| Compound | Space group | Method | Result |
|---|---|---|---|
| RuCuBi2O6 | #14 | r2SCAN+U | number of electrons in occupied 6s states per Bi atom 1.8; occupied Bi 6s band center relative to the valence band maximum -9.25 eV; number of electrons in occupied 6p states per Bi atom 1.3; occupied Bi 6p band center relative to the valence band maximum -4.96 eV; number of electrons in occupied 3d states per Cu atom 9.7; occupied Cu 3d band center relative to the valence band maximum -1.74 eV |
| chalcopyrite AlAgSe2 | #122 | r2SCAN | Bader partial charge averaged over Ag sites 0.35 e; Bader partial charge averaged over Al sites 2.23 e; Bader partial charge averaged over Se sites -1.29 e |
| SnAgMg2 | #123 | r2SCAN | volume-specific absorption cross-section σ_abs/V of a small sphere in H₂O (400–700 nm) 10 μm²/μm³; volume-specific absorption cross-section σ_abs/V of a small sphere in H₂O (700–1350 nm) 4.5 μm²/μm³ |
| CsGeP | #186 | r2SCAN+rVV10 shifted to the HSE06 gap | calculated absorption onset energy minus bandgap 0.39 eV; photon energy hν at the 10 per micron onset of direct absorption 2.25 eV; direct absorption coefficient at 589 nm 7.4 per μm; photovoltaic efficiency limit of a 0.5 μm film from direct optical transitions 17.8 % |